monoclinic zinc borate phosphate (Zn3(BO3)(PO4)) (space group Cm), p-type transport / HSE06 with spin–orbit coupling / maximum S²σ/τ at 300 K 14 ×10¹⁰ W/(m K² s) / maximum S²σ/τ at 600 K 17 ×10¹⁰ W/(m K² s) / maximum S²σ/τ at 900 K 18 ×10¹⁰ W/(m K² s)
monoclinic C6H14N4 (space group C2/c) / r2SCAN+rVV10 (remark: without LO-TO splitting) / highest Γ-point phonon frequency 3111 cm⁻¹
NASICON-type sodium zirconium arsenate / r²SCAN / mass-specific isochoric heat capacity at 298 K 0.531 J/(g K)
monoclinic Ag2P2O7 (space group C2/c) / r²SCAN / mean on-site force constant Φ_ii of Ag 201 N/m / mean on-site force constant Φ_ii of P 913 N/m / mean on-site force constant Φ_ii of O 336 N/m